Computed values

tetragonal AgAuI2 in I4/mcm, tetragonal by DFT (PBEsol) -> lowest Γ-point phonon frequency excluding acoustic modes (imaginary reported as negative) -86.59 1/cm
zinc-blende SiC, [001], [110] shear strain component = +3.6% by DFT (PBEsol) -> calculated min. direct gap 4.175 eV [measured: unstrained SiC (3C, F-43m): smallest direct gap 5.8 eV (X5v-X1c critical point transition, assigned with band calculation, reflectivity)]